DFT results

NbLiO$_3$ (space group R3c, rhombohedral), at p = 12 GPa | DFT (PBE) (remark: doubtful: it includes the strain energy of another functional's geometry) | enthalpy relative to the R-3c structure: -38.86 meV/atom
LuLaO$_3$ (space group Pnma, orthorhombic), at p = 4 GPa | PBEsol+D3 | enthalpy relative to the R-3c structure: -52.13 meV/atom
Y$_2$O$_3$ (space group R3m, rhombohedral), at p = 2 GPa | optB88-vdW (remark: doubtful: it includes the strain energy of another functional's geometry) | enthalpy relative to the R-3c structure: 98.22 meV/atom
Sc$_2$O$_3$ (space group C2/m, monoclinic), at p = 4 GPa | rigid-ion Morse (force field) | enthalpy relative to the R-3c structure: 95.51 meV/atom